Simulation summary

At the PET-OMat-S (machine-learned potential) level, NaBe4P3 (space group R-3m) shows a single-crystal elastic constant C44 of 34.06 GPa, a Poisson's ratio (Voigt–Reuss–Hill average) of 0.217, a longitudinal acoustic velocity (polycrystalline average) of 7.841 km s⁻¹, a polycrystalline shear wave velocity of 4.713 km s⁻¹ and an elastic-constant Debye temperature T_D of 637.5 K.
At the HSE06 level, Cu2CdGeS2Se2 (space group Fmm2) (-1.2% biaxial strain in the (001) plane) shows an a of 7.863 Å, a cell parameter along the b axis of 7.926 Å, a c lattice constant of 11.04 Å, a density ρ of 5.157 g/cm3, a mean nearest-neighbour distance of 2.335 Å and a minimum first-shell distance around S of 2.256 Å.
According to PBEsol, AgGa3As2S2 (space group P-4m2) has a min. optical phonon freq. at Γ (imag. as negative) of 37.67 cm^-1.
At the r2SCAN level, GeN (space group Pnnm) shows an ε_s of 10.
According to HSE06, cubic titanium monocarbide (+1.5% uniaxial strain along [001]) (remark: without LO-TO splitting) has a highest-frequency Γ mode without LO–TO splitting of 534 cm^-1.
At the HSE06 level, LiSnBr3 (space group P21/m) shows a cell volume per atom of 33 Å3/atom.
According to r2SCAN, YRh2Sn (space group I4/mmm) (+1.5% shear strain between [110] and [001]) (remark: without LO-TO splitting) has a highest-frequency Γ mode without LO–TO splitting of 211 cm^-1.
At the PBEsol level, Co2NiSn4 (space group R-3m) shows a formation energy of -0.1 eV atom⁻¹.
According to MACE-MPA-0 (machine-learned potential), Mg3Hf2TiIr3Al3 (space group Imm2) (+0.75% biaxial strain in the (001) plane) has a strain energy of 0.637 meV atom⁻¹ and a mean in-plane stress (negative in compression) of 0.838 GPa.
According to PBEsol, AgGaGeSe4 (space group I-4) (remark: doubtful) has a relative permittivity ε_r (electronic contribution, averaged over directions) of 9.721 and a polarization-averaged long-wavelength refractive index of 3.118.
At the PBEsol level, Sc3InY2N6 (space group Pmmm) shows a theoretical minimum direct energy gap of 0.416 eV.
At the PET-OMat-S (machine-learned potential) level, In6P3BiSb2 (space group P3m1) (remark: without LO-TO splitting) shows a highest-frequency Γ mode without LO–TO splitting of 291 cm^-1.
At the MACE-MPA-0 (machine-learned potential) level, In2Al3Sb5 (space group R-3m) shows a cell volume per atom of 26 Å3/atom.
According to PBEsol, Li2CaCl2Br2 (space group Cmmm) has a m_h* (harmonic average over directions) of 0.857 m₀, a Hill shear modulus of 9.36 GPa, an E_Hill of 24.62 GPa, a Poisson's ratio (Voigt–Reuss–Hill average) of 0.315 and a longitudinal acoustic velocity (polycrystalline average) of 3.444 km s⁻¹.
According to vdW-DF3-opt1, Mg2ScAu (space group F-43m) has a DOS within ~0.2 eV of E_F of 0.504 states/eV per atom and a mean Fermi velocity ⟨v_F⟩ of 3.855 10⁵ m/s.
At the r2SCAN level, TiPdGe (space group P63/mmc) shows a density ρ of 8.228 g/cm3, a mean nearest-neighbour distance of 2.606 Å, an a of 4.335 Å, a c lattice constant of 5.627 Å and an average of the 11 shortest interatomic distances from the Pd site of 2.760 Å.